r²SCAN run on interstitial O near the interface of amorphous HfO2 on amorphous SiO2, 4.0 Å into the amorphous SiO2 from interface 1, bonded to 2 O at charge +2, bonded to 3 Hf at charge -2 (remark: one site in one model; one charge is only metastable; its depth differs with its charge; the same calculation in HSE06 missed its lab check) finished: Et − Ev (+2/+1), a-HfO₂ = -0.02 eV